First-principles data

r²SCAN+U, with HSE06's ε∞ gives Cu5O2(AsO4)2 in P-1 a static dielectric constant of 9.3.

r²SCAN+rVV10 predicts that ordered Mg0.4Cd0.2Zn0.4Te in I-4m2 has a static dielectric constant of 9.1.

HSE06 hybrid DFT gives ordered BaHf0.5Ti0.5O3 in P4mm a static dielectric constant of 42.9. As measured, BaHf0.5Ti0.5O3 (alloy, cubic perovskite, Pm-3m) has a static permittivity of 90 (film, approximate, annealed at 700 C).

HSE06 hybrid DFT predicts that Ca2MoO4 in Pbca has a static dielectric constant of 16.1.